{"compound": "hexagonal Cl3Pu", "space_group": "#176", "method": "SCAN+rVV10", "maximum spin magnetic moment on a single atom [μ_B]": 5.041}
{"compound": "tetragonal FeMgMnV", "space_group": "#131", "method": "PBEsol+DMFT", "maximum PM-phase persistent d-shell moment [μ_B]": 2.785, "largest equal-time local magnetic moment of any d shell [μ_B]": 3.133}
{"compound": "monoclinic GaNi2S3", "space_group": "#8", "system": "Cm order", "method": "WC", "density of states N(E) averaged over approximately EF ± 0.4 eV [states/eV per atom]": 0.517}
{"compound": "NaAlAsH", "space_group": "P63mc", "method": "MACE-MPA-0 (machine-learned potential)", "remark": "without LO-TO splitting", "maximum zone-center phonon frequency (no LO-TO splitting) [cm⁻¹]": 1607}
{"compound": "trigonal AgF6GaSn", "space_group": "#143", "system": "+0.75% biaxial strain in the (0001) plane", "method": "DFT-HSE06", "calculated Eg (direct) [eV]": 5.293}
{"compound": "tetragonal O3Sn2Zn", "space_group": "#99", "method": "DFT (LDA)", "remark": "doubtful: it includes the strain energy of another functional's geometry", "formation energy from the elements [eV per atom]": -1.39}
{"compound": "trigonal Cl6CoNi", "space_group": "#162", "method": "DFT (LDA)", "magnetic moment [μB per atom]": 0.13}
{"compound": "KNiCl3", "space_group": "Pm-3m", "method": "DFT-PBEsol", "remark": "not the ground state; doubtful", "bulk modulus B [GPa]": 53}